With r2SCAN with semicore states, we obtain for an O atom (bonded to 2 In, 1 Ga and 1 Zn at 1.86 to 2.27 Å) in amorphous InGaZnO4 (cooled at 3 K/ps) (defect-free, quenched sample 4) (remark: such values missed their lab check; a learned potential made the glass) a ¹⁷O quadrupole coupling constant (C_Q) of -2.54 MHz.